CsVMoF₆ (Imma) by r2SCAN+U → energy above hull 18 meV/atom, density 4.19 g/cm³
Rb₃Rh₂O₆ (R3̄) by DFT (r2SCAN) → formation energy -1.2 eV per atom
Sr3NiOs2O9 (P-3m1) by hybrid DFT (HSE06) → calculated least direct gap 2.40 eV
LiLuCu₂As₂ (P3̄m1) by DFT (r2SCAN) → highest NQR line (As) 2.81 MHz